DFT results

| Compound | Symmetry | Case | Method | Surface energy γ [J/m²] |
|---|---|---|---|---|
| NbCd3 | #221 | (111)-oriented surface, 12.2 Å thick film | PET-OMat-S (machine-learned potential) | 1.25 |